With r²SCAN+SOC, we obtain for As(Ge) in Ni₇GeSb₂P₂ (space group I4/mmm, #139) (1 of 4 replaced) a DOS near EF (about ±0.4 eV) of 0.448 states/eV per atom. Calculations on BaCu₈P₄ (space group P1̄, #2) with HISS yield a computed band-gap energy of 0.00 eV. Calculations on Tl substituting for Al in YAg8Al4 (space group C2/m) (1 in 8) with DFT (PBEsol) yield a DOS near EF (about ±0.4 eV) of 0.341 states/eV per atom. With GW (G0W0@r²SCAN), we obtain for a 2D form of WSTe (space group R3m, #160) (4L) a computed band-gap energy of 0.90 eV. With MACE-MPA-0 (machine-learned potential), we obtain for Mn₂CoRh₅Al₈ (space group I4/mmm, #139) an incompressibility of 150 GPa. Calculations on Ti₂CoCu (space group Fm3̄m, #225) with PET-OMat-S (machine-learned potential) yield a polycrystalline P-wave velocity of 5.310 km/s, a S-wave velocity of the polycrystalline material of 2.128 km/s and a Debye temperature (elastic) of 299.6 K. With HSE06 hybrid DFT, we obtain for the HgBi₂(101̄1) surface (space group P3̄m1, #164) (t_film = 9.4 Å) (remark: doubtful: it includes the strain energy of another functional's geometry) a surface energy γ of 0.26 J/m2. With r2SCAN meta-GGA, we obtain for V(Ge)⁰ (site 4 of 4) in Rh₃IrGe₄ (space group Pm, #6) (calculated in a cell of 32 atoms) a DOS near EF (about ±0.4 eV) of 0.480 states/eV per atom. With PBEsol+D3(BJ), we obtain for BaAl₄ (space group I4/mmm, #139) a DOS near EF (about ±0.4 eV) of 0.285 states/eV per atom. With HISS, we obtain for the Co₂NiCu₂(1 1 0) surface (space group I4mm, #107) (t_film = 3.5 Å) (remark: doubtful: it includes the strain energy of another functional's geometry) a surface energy γ of 1.43 J/m2. Calculations on the Si₂CGe(1 0 0) surface (space group Fmm2, #42) (t_film = 12.2 Å) with r2SCAN meta-GGA yield a computed band-gap energy of 0.90 eV. Calculations on Co substituting for Pt in PtPd4InGe (space group P4/mmm) (1 in 4) with r²SCAN+rVV10 yield a ΔE_sub of 0.85 eV. Calculations on the RuIr₂Co(1 1 0) surface (space group P4/mmm, #123) (t_film = 5.7 Å) with r2SCAN meta-GGA (remark: doubtful) yield a net magnetic moment μ of 0.47 μB per atom. Calculations on a neutral Bi-on-Br antisite in a sheet of BiSeBr (36-atom cell, from the pure elements) with r²SCAN+rVV10 (remark: doubtful: it includes the strain energy of another functional's geometry) yield an E_f of 3.10 eV. With DFT (PBEsol), we obtain for Mg substituting for Bi in PtPdAuBi (space group F-43m) (1 in 8) a ΔE_sub of -1.05 eV. Calculations on HfSTe (space group P2₁/m, #11) with r²SCAN+D3(BJ) yield an a of 6.543 Å, a b-axis length of 3.803 Å, a lattice parameter c of 6.683 Å, a theoretical density of 6.784 g/cc, a mean nearest-neighbour (NN) spacing of 2.643 Å and a ∠(a, c) of the conventional cell of 95.39 °.